Calculated properties

With PBEsol, we obtain for Co diffusion along the coincidence interface of Cu(111) with N-terminated wurtzite AlN(000-1) (matched at 13:9 surface cells, rotated by 13.9°, AlN strained by -2.2% and -2.2%) (remark: the same calculation in r2SCAN missed its lab check; an idealized interface; the cell's two interfaces act on each other across the thin layer) an excess energy of Co on a substitutional site over the most favorable Co configuration there of 0.10 eV, a substitutional cobalt–copper vacancy pair energy relative to the most stable cobalt state there of 0.66 eV and an E(Co interstitial or interstitialcy) − E(most stable Co state there) of 0.00 eV.

With r2SCAN+rVV10, we obtain for Co diffusion along the coincidence interface of Cu(111) with two sheets of graphene (coincidence lattice of 12:13 surface meshes, azimuthal rotation 16.1°, graphene strained by -1.5% and -1.5%) (remark: the same calculation in r2SCAN missed its lab check; an idealized interface) an excess energy of Co on a substitutional site over the most favorable Co configuration there of 0.00 eV, a substitutional cobalt–copper vacancy pair energy relative to the most stable cobalt state there of 0.94 eV and an E(Co interstitial or interstitialcy) − E(most stable Co state there) of 0.77 eV.

With RPBE, we obtain for Co diffusion along the [1-210] symmetric tilt boundary with a (20-21) boundary plane in hcp Ru (remark: the same calculation in r2SCAN missed its lab check) an excess energy of Co on a substitutional site over the most favorable Co configuration there of 0.00 eV and a substitutional cobalt–ruthenium vacancy pair energy relative to the most stable cobalt state there of 1.72 eV.